First-principles data

## InGaZnO$_{4}$ (P2/m), Mg$_{Zn}$-Si$_{Ga}$ complex, ordered mixed crystal
DFT (r2SCAN) results
binding energy of the complex (energy released on pairing) for Mg$_{Zn}^{0}$ + Si$_{Ga}^{1+}$ → (Mg$_{Zn}$–Si$_{Ga}$)$^{1+}$: 0.05 eV